Compound, Case, Method, Remark, Result
amorphous In2O3, "In atom (bonded to 6 O; 3.41 Å from the defect) at interstitial H (charge -1; as H on metal; nearest metals In at 1.9 Å, In at 2.1 Å, In at 2.9 Å, In at 3.3 Å and In at 3.4 Å)", r²SCAN, "such values missed their lab check, which had only other elements; a learned potential made the glass; usually not the lowest form at this charge; the sign means little, as η is near 1", quadrupole coupling C_Q of ¹¹⁵In -128 MHz; field-gradient asymmetry η 0.97
amorphous InZnO_x (In/Zn = 5/1), "In atom (bonded to 7 O; 3.78 Å from the defect) at an O vacancy (charge 0; the missing O was bonded to 3 In and 1 Zn; nearest metals In at 2.1 Å, Zn at 2.1 Å, In at 2.1 Å, In at 2.4 Å and In at 3.8 Å)", HSE06 on r²SCAN geometries, "such values missed their lab check, which had only other elements; a learned potential made the glass; it may ionize in a larger cell", quadrupole coupling C_Q of ¹¹⁵In -268 MHz
amorphous In-Ga oxide (In:Ga = 2:1), "In atom (bonded to 5 O; 2.50 Å from the defect) at interstitial H (charge -1; as H on metal; nearest metals Ga at 1.5 Å, In at 2.5 Å, Ga at 2.6 Å, Ga at 3.1 Å and In at 3.4 Å)", LAK on r²SCAN geometries, "such values missed their lab check, which had only other elements; a learned potential made the glass; usually not the lowest form at this charge; includes a lasting rearrangement of the glass", quadrupole coupling C_Q of ¹¹⁵In 377 MHz